Computed values

Calculations on Ga_In in TaNbIn (I4mm, no. 107) (1 out of 9) with PBEsol yield an energy of substitution of -0.44 eV.
With r2SCAN+D3(BJ), we obtain for Hg_In in monoclinic InTaO4 (1 out of 8) (remark: doubtful: it includes the strain energy of another functional's geometry) an energy of substitution of 5.55 eV.
With r2SCAN, we obtain for Se_Bi in Ba4PBiO (I4mm, no. 107) (1 out of 5) an energy of substitution of -0.94 eV.
With r2SCAN+rVV10, we obtain for Si_Al (next to 7 Ag and 5 Al) in Ag5Al7 (P2/m, no. 10) (1 out of 14) an energy of substitution of 0.71 eV.
With PET-OMat-S (machine-learned potential), we obtain for Fe substituting for Hf in HfPt2Ni (P4/mmm) (1 in 8) an energy of substitution of 2.99 eV.
Calculations on Sc substituting for Y (8-fold site) in Y5Ge3O (P63/mcm) (1 in 20) with r2SCAN yield an energy of substitution of -0.03 eV.
Calculations on Cd_Ga (site 3 of 6) in Ga6AlP3As4 (Cm, no. 8) (1 out of 18) with SevenNet-l3i5+D3(BJ) (machine-learned potential) yield an energy of substitution of 0.89 eV.
With rev-vdW-DF2, we obtain for Sb substituting for Zn (site 1 of 4) in Cd2Zn4SeTe5 (P1) (1 in 8) an energy of substitution of 2.17 eV.
Calculations on Sb_Sn (next to 2 Ge, 1 Si and 1 Sn) in Sn3Ge4Si5 (Cm, no. 8) (1 out of 6) with rMS-RPBEl (remark: doubtful: it includes the strain energy of another functional's geometry) yield an energy of substitution of 0.57 eV.
Calculations on Pb_In in InSn (P-6m2, no. 187) (1 out of 18) with PBEsol yield an energy of substitution of 0.01 eV.
Calculations on Na_Nb in cubic Laves phase NbCr2 (1 out of 8) with LAK (remark: doubtful: it includes the strain energy of another functional's geometry) yield an energy of substitution of 3.57 eV.
Calculations on Bi_Ca in SrCaNb2O6 (I-42m, no. 121) (1 out of 4) with r2SCAN+SOC yield an energy of substitution of 5.21 eV.
With r2SCAN, we obtain for As_Se (site 2 of 3) in Mg2CdSe3 (Cc, no. 9) (1 out of 18) an energy of substitution of 2.88 eV.
Calculations on Zn_Pt (next to 12 Cu) in Pt3AgCu8 (Pmmm, no. 47) (1 out of 12) with PBEsol yield an energy of substitution of -0.04 eV.
Calculations on Ga_Si (site 2 of 2) in ordered Pt2Ge0.2Si0.8 (P-1, no. 2) (1 out of 8) with PBEsol yield an energy of substitution of 0.49 eV.
With HSE06, we obtain for Ga_B (6-fold site) in Ru2B3 (P63/mmc, no. 194) (1 out of 24) an energy of substitution of 2.20 eV.
With PET-OMat-S (machine-learned potential), we obtain for Li substituting for Ni in W6PtNi (P4/mmm) (1 in 4) an energy of substitution of 1.17 eV.
With HSE06, we obtain for Pd_Cu in chalcostibite CuSbS2 (Pnma, no. 62) (1 out of 8) (remark: doubtful: it includes the strain energy of another functional's geometry) an energy of substitution of 1.16 eV.
With HSE06, we obtain for Sn substituting for P in Sr2CaP2O8 (R-3m) (1 in 8) (remark: doubtful: it includes the strain energy of another functional's geometry) an energy of substitution of 9.09 eV.
With PBEsol, we obtain for In_Cd in α-Cs2CdI4 (P21/m, no. 11) (1 out of 4) an energy of substitution of 1.01 eV.
Calculations on O_N in Co3CdN (Pm-3m, no. 221) (1 out of 7) with r2SCAN (remark: doubtful: the cells may differ in a second way, such as a distortion that only some of them made, so their differences needn't come from the stated change) yield an energy of substitution of -0.58 eV.
With PBEsol, we obtain for Au_Pt in Pt2NiZn (I4/mmm, no. 139) (1 out of 16) an energy of substitution of 0.41 eV.
With r2SCAN+rVV10, we obtain for In_Zn in Mg2IrZn2 (C2/c, no. 15) (1 out of 12) an energy of substitution of 0.24 eV.
Calculations on Re_Mn in MnPdCu4 (F-43m, no. 216) (1 out of 4) with r2SCAN+rVV10 yield an energy of substitution of 2.00 eV.